DFT results

cubic NiGeAs [No. 216] by GGA-PBE => lowest zone-centre optic mode frequency (negative when imaginary) 141.0 1/cm